Calculated properties

According to PBEsol on HSE06 geometries, the (Al_Ga–Li_Ga) defect complex in wurtzite GaN [P6_3mc] (charge -1, spin 1/2, about C1 symmetry, nucleus: Ga with 4 N at 1.93 to 1.97 Å, 1.94 Å from the atom with the most spin) has a quadrupole coupling eQVzz/h of ⁶⁹Ga of 14.0 MHz and a net spin on the atom (in its Voronoi cell) of -0.002 electrons.